Simulation summary

With HSE, we obtain for MgZn2Se3 [I-4m2] (-3% biaxial strain in the (001) plane, other dimensions held) a calculated band gap of 3.0 eV. Calculations on calcium iridium gallium silicide (Ca<sub>2</sub>Ir<sub>2</sub>GaSi) [P4mm] with GGA-PBEsol (remark: without LO-TO splitting) yield an ω<sub>max</sub>(Γ) of 357 1/cm. With GGA-PBEsol, we obtain for the V-Pd-Cu-Au compound V<sub>6</sub>Pd<sub>2</sub>CuAu [Amm2] (-3% strain along [001], no Poisson relaxation) a calculated band gap of 0.0 eV. Calculations on the Zr-Au-Cu-Al compound ZrAuCuAl [F-43m] with HSE (remark: without LO-TO splitting) yield an ω<sub>max</sub>(Γ) of 228 1/cm. Calculations on CdHf3N4 [Pm-3m] with BEEF-vdW yield a DOS within ~0.2 eV of E<sub>F</sub> of 0.167 states/eV per atom, a Voigt–Reuss–Hill shear modulus of 138.8 GPa, a polycrystalline Young's modulus (Hill) of 347.6 GPa, a second-order elastic constant C<sub>11</sub> of 457.1 GPa, a second-order elastic constant C<sub>12</sub> of 121.2 GPa and a second-order elastic constant C<sub>44</sub> of 122.2 GPa. With r2SCAN-L, we obtain for Hf3C2N [P-3m1] a formation energy from the elements of -1.4 eV atom⁻¹. Calculations on Ti4GaGe [P-6m2] (on the lattice of Ti4GaSn) with HSE yield a lowest zone-centre optic mode frequency (negative when imaginary) of 129.0 1/cm. Calculations on Ag<sub>2</sub>InGaSe<sub>2</sub>Te<sub>2</sub> [C2] (biaxially strained by +2% in the (001) plane) with DD-PBE0 yield a calculated band gap of 0.8 eV. Calculations on hafnium tin oxide (HfSnO<sub>4</sub>) [I4<sub>1</sub>/amd] with r²SCAN yield a formation energy from the elements of -2.6 eV atom⁻¹. Calculations on Pt2Cl5F3 [Cm] with GGA-PBEsol yield an average first-shell bond length around the Pt site of 2.171 Å. Calculations on SrAuSi [Pmma] with DFT-LDA (remark: doubtful) yield a DOS within ~0.2 eV of E<sub>F</sub> of 0.351 states/eV per atom. Calculations on TiWVC3 [P3m1] (-0.5% biaxial strain in the (10-10) plane) with PBEsol+SOC yield a DOS within ~0.2 eV of E<sub>F</sub> of 0.477 states/eV per atom. Calculations on lithium vanadium telluride (LiVTe<sub>2</sub>) [P6<sub>3</sub>/mmc] (biaxially strained by +2% in the (0001) plane) with HSE yield a calculated lowest direct band-gap energy E<sub>dir</sub> of 0.463 eV, a total energy per atom referenced to zero strain of 6.419 meV per atom and a direction-averaged in-plane stress σ<sub>ip</sub> (positive for tension) of 2.398 GPa. With TASK, we obtain for indium gallium aluminum oxide (In<sub>2</sub>GaAlO<sub>6</sub>) [P-6m2] (remark: doubtful) a reciprocal of the direction-averaged inverse hole effective mass of 2.009 m0. With r2SCAN+SOC, we obtain for Ti<sub>3</sub>S<sub>3</sub>Se<sub>2</sub>Te [Cm] a DOS within ~0.4 eV of E<sub>F</sub> of 0.343 states/eV per atom. With B3PW91, we obtain for In<sub>2</sub>Si<sub>2</sub>S<sub>3</sub>O<sub>3</sub> [P1] (uniaxial [001] strain of +1%) a calculated band gap of 3.1 eV. Calculations on L10 CrPt [P4/mmm] with MACE-MPA-0 (machine-learned potential) yield a highest zone-center phonon frequency of the computed cell of 213.8 1/cm. Calculations on La4Cu3Zn [P4/mmm] (at 8 GPa) with r²SCAN yield a lowest zone-centre optic mode frequency (negative when imaginary) of 41.87 1/cm. With GGA-PBEsol, we obtain for CsHF [C2/m] (uniaxial [100] strain of -0.75%) a volume of 23 Å3/atom. With SOGGA, we obtain for monoclinic aluminum orthoniobate [C2/m] (biaxially strained by +2% in the (001) plane) a total energy per atom referenced to zero strain of 10.31 meV per atom and a direction-averaged in-plane stress σ<sub>ip</sub> (positive for tension) of 7.168 GPa. With WC, we obtain for BaSrZn2SiGa [P3m1] a volume of 25 Å3/atom. Calculations on the Mg-Ca compound Mg<sub>3</sub>Ca [Pm-3m] (same cell size and shape as Mg<sub>3</sub>Y) with HSE yield a DOS within ~0.2 eV of E<sub>F</sub> of 0.487 states/eV per atom. With PET-OMat-S+D3(BJ) (machine-learned potential), we obtain for CaTe (calcium monotelluride) [P6<sub>3</sub>/mmc] (at 1.5 GPa, starting from the wurtzite structure) an enthalpy difference with respect to the NiAs-type structure of 215.3 meV per atom. With HSE, we obtain for cesium gold copper telluride (CsAuCuTe<sub>2</sub>) [Cmme] (remark: doubtful: it relaxed to a cell whose proportions differ from the given one's by over 8%) a volume of 34 Å3/atom.